DFT results

wurtzite GaN [P63mc], As on N's site next to Mn on Ga's site, charge -1, spin 5/2, about C3v symmetry, nucleus: Mn with 3 N at 2.05 Å and 1 As at 2.35 Å, part of the defect and with the most spin | HSE06 hybrid DFT | net spin on the atom (in its Voronoi cell) 4.467 electrons | net s spin on the atom (in its PAW sphere) 0.031 electrons | net p spin on the atom (in its PAW sphere) 0.070 electrons | net d spin on the atom (in its PAW sphere) 4.211 electrons
HfZrO4 [Pc], Pt on Hf's site, polar orthorhombic phase, Hf and Zr in alternate (001) planes, charge +1, spin 1/2, about C1 symmetry, nucleus: Hf with 7 O at 2.01 to 2.43 Å, 2.43 Å from the atom with the most spin | HSE06 hybrid DFT | net spin on the atom (in its Voronoi cell) -0.004 electrons | net d spin on the atom (in its PAW sphere) -0.004 electrons
m-hafnium oxide, F_O–Nb_Hf complex, charge +1, spin 1/2, on the O site with 3 Hf at a mean 2.08 Å, about C1 symmetry, nucleus: Hf with 7 O at 2.04 to 2.25 Å, 3.37 Å from the atom with the most spin | HSE06 hybrid DFT | net spin on the atom (in its Voronoi cell) 0.002 electrons | net d spin on the atom (in its PAW sphere) 0.001 electrons
quartz (silica) [No. 154], Zr_Si–Fᵢ complex, charge 0, spin 1/2, about C1 symmetry, nucleus: Si with 4 O at 1.60 to 1.67 Å, 1.67 Å from the atom with the most spin | HSE06 hybrid DFT | net spin on the atom (in its Voronoi cell) -0.010 electrons | net s spin on the atom (in its PAW sphere) -0.003 electrons | net p spin on the atom (in its PAW sphere) -0.007 electrons | net d spin on the atom (in its PAW sphere) -0.002 electrons
hafnium silicate [No. 141], N_O–Si_Hf complex, charge 0, spin 1/2, about Cs symmetry, nucleus: Si with 3 O at 1.63 to 1.64 Å and 1 N at 1.78 Å, 1.78 Å from the atom with the most spin | PBEsol on HSE06 geometries | net spin on the atom (in its Voronoi cell) 0.013 electrons
zincite (ZnO), substitutional K on the Zn site, charge 0, spin 1/2, about Cs symmetry, nucleus: Zn with 4 O at 1.95 to 1.98 Å, 4.67 Å from the atom with the most spin, mean of 2 alike | PBEsol on HSE06 geometries (remark: another electronic state than HSE06's) | net spin on the atom (in its Voronoi cell) 0.005 electrons
β-silicon nitride, Irᵢ defect, charge +1, spin 1, about S6 symmetry, nucleus: Si with 4 N at 1.72 to 1.76 Å, 3.47 Å from the atom with the most spin, mean of 6 alike | r2SCAN on HSE06 geometries | net spin on the atom (in its Voronoi cell) 0.003 electrons
diamond cubic Si [Fd-3m], Au on Si's site next to interstitial Na, charge +1, spin 1/2, about Cs symmetry, nucleus: Si with 3 Si at 2.33 to 2.36 Å and 1 Au at 2.42 Å, with the most spin, mean of 2 alike | HSE06 hybrid DFT (remark: the ground state is unsure) | net spin on the atom (in its Voronoi cell) 0.183 electrons | net s spin on the atom (in its PAW sphere) 0.008 electrons | net p spin on the atom (in its PAW sphere) 0.071 electrons | net d spin on the atom (in its PAW sphere) 0.002 electrons
zinc-blende gallium phosphide [No. 216], Si_Ga–v_P complex, charge -1, spin 1/2, about C1 symmetry, nucleus: Ga with 4 P at 2.36 to 2.37 Å, 3.99 Å from the atom with the most spin | PBEsol on HSE06 geometries (remark: a lower, rearranged state exists) | net spin on the atom (in its Voronoi cell) 0.026 electrons
wurtzite aluminum nitride, Ti_Al–Zr_Al complex, charge 0, spin 1, about Cs symmetry, nucleus: Zr with 5 N at 2.03 to 2.70 Å, part of the defect, 2.81 Å from the atom with the most spin | r2SCAN on HSE06 geometries (remark: the ground state is unsure) | net spin on the atom (in its Voronoi cell) 0.432 electrons
m-zirconia, Cl_O–F_O complex, charge -1, spin 1/2, on the O site with 3 Zr at a mean 2.09 Å and the O site with 3 Zr at a mean 2.09 Å, about C1 symmetry, nucleus: Zr with 7 O at 2.06 to 2.29 Å, 3.26 Å from the atom with the most spin | DD-PBE0 on HSE06 geometries (remark: this charge is never the stable one) | net spin on the atom (in its Voronoi cell) 0.082 electrons
rutile tin dioxide, Nb_Sn–v_Sn complex, charge -2, spin 1/2, about C1 symmetry, nucleus: Nb with 6 O at 1.80 to 2.17 Å, part of the defect, 5.02 Å from the atom with the most spin | PBEsol on HSE06 geometries | net spin on the atom (in its Voronoi cell) 0.000 electrons
zinc-blende Si₀.₅Ge₀.₅, Cr_Si defect, an ordered alloy, charge -1, spin 3/2, about C3v symmetry, nucleus: Ge with 3 Si at 2.36 to 2.37 Å and 1 Cr at 2.45 Å, 2.45 Å from the atom with the most spin | PBEsol on HSE06 geometries (remark: may be spin-contaminated) | net spin on the atom (in its Voronoi cell) -0.019 electrons
rutile (titanium dioxide), Mo_Ti defect, charge -1, spin 3/2, about D2h symmetry, nucleus: Ti with 6 O at 1.90 to 2.01 Å, 2.95 Å from the atom with the most spin, mean of 2 alike | PBEsol on HSE06 geometries | net spin on the atom (in its Voronoi cell) 0.081 electrons
4H-silicon carbide [No. 186], vanadium substituting for silicon complexed with a carbon interstitial, 4H polytype, charge +2, spin 1/2, on the quasi-cubic site of Si, about Cs symmetry, nucleus: Si with 4 C at 1.86 to 1.92 Å, 3.55 Å from the atom with the most spin, mean of 2 alike | DD-PBE0 on HSE06 geometries | net spin on the atom (in its Voronoi cell) 0.032 electrons
zinc-blende InP [F-43m], Pt on In's site, charge +1, spin 1, about Cs symmetry, nucleus: P with 1 Pt at 2.35 Å and 3 In at 2.59 to 2.63 Å, 2.35 Å from the atom with the most spin, mean of 2 alike | r2SCAN on HSE06 geometries (remark: the ground state is unsure) | net spin on the atom (in its Voronoi cell) 0.200 electrons
cubic yttrium oxide [No. 206], Co_Y defect, charge -2, spin 1, on the Y site with 6 O at a mean 2.28 Å, about C1 symmetry, nucleus: Y with 6 O at 2.23 to 2.34 Å, 3.28 Å from the atom with the most spin | PBEsol on HSE06 geometries | net spin on the atom (in its Voronoi cell) -0.029 electrons
zircon (ZrSiO₄), Y_Zr–Hᵢ complex, charge -1, spin 1/2, about C1 symmetry, nucleus: Si with 4 O at 1.59 to 1.68 Å, 3.9 Å from the atom with the most spin | r2SCAN on HSE06 geometries (remark: this charge is never the stable one) | net spin on the atom (in its Voronoi cell) 0.001 electrons
β-gallium oxide, Li_Ga–v_O complex, charge +1, spin 1/2, on the Ga site with 4 O at a mean 1.84 Å and the O site with 3 Ga at a mean 1.91 Å, about C1 symmetry, nucleus: Ga with 4 O at 1.83 to 1.89 Å, 1.89 Å from the atom with the most spin | PBEsol on HSE06 geometries | net spin on the atom (in its Voronoi cell) -0.004 electrons
theta-alumina, Si_Al–Hᵢ complex, charge +1, spin 1/2, on the Al site with 4 O at a mean 1.77 Å, about C1 symmetry, nucleus: Si with 4 O at 1.66 to 1.70 Å, part of the defect, 1.92 Å from the atom with the most spin | r2SCAN on HSE06 geometries (remark: this charge is never the stable one) | net spin on the atom (in its Voronoi cell) 0.049 electrons
alpha-quartz GeO2 [P3121], Y on Ge's site next to a vacancy of O, charge 0, spin 1/2, about C1 symmetry, nucleus: Y with 6 O at 2.07 to 3.01 Å, part of the defect, 3.47 Å from the atom with the most spin | HSE06 hybrid DFT (remark: this charge is never the stable one) | net spin on the atom (in its Voronoi cell) 0.002 electrons | net s spin on the atom (in its PAW sphere) 0.001 electrons | net p spin on the atom (in its PAW sphere) 0.001 electrons | net d spin on the atom (in its PAW sphere) 0.001 electrons
IGZO [No. 10], W_In–v_In complex, Ga and Zn ordered in rows, charge -1, spin 1/2, on the In site with 6 O at a mean 2.19 Å and the In site with 6 O at a mean 2.19 Å, about C1 symmetry, nucleus: W with 6 O at 1.81 to 2.16 Å, part of the defect and with the most spin | r2SCAN on HSE06 geometries (remark: sensitive to the k-mesh) | net spin on the atom (in its Voronoi cell) 0.741 electrons
BN [F-43m], N on B's site, charge +1, spin 1/2, about C3v symmetry, nucleus: B with 4 N at 1.51 to 1.57 Å, 1.51 Å from the atom with the most spin, mean of 3 alike | HSE06 hybrid DFT | net spin on the atom (in its Voronoi cell) -0.003 electrons | net s spin on the atom (in its PAW sphere) -0.004 electrons | net p spin on the atom (in its PAW sphere) -0.010 electrons
A-lanthanum oxide, Zr_La–v_O complex, charge -2, spin 3/2, on the O site with 4 La at a mean 2.39 Å, about C3v symmetry, nucleus: La with 7 O at 2.36 to 2.79 Å, 3.7 Å from the atom with the most spin | PBEsol on HSE06 geometries | net spin on the atom (in its Voronoi cell) 0.150 electrons
zinc-blende gallium arsenide, Be_Ga–O_As complex, charge -1, spin 1/2, about Cs symmetry, nucleus: Ga with 4 As at 2.45 to 2.46 Å, 4.05 Å from the atom with the most spin, mean of 2 alike | DD-PBE0 on HSE06 geometries (remark: this charge is never the stable one) | net spin on the atom (in its Voronoi cell) 0.025 electrons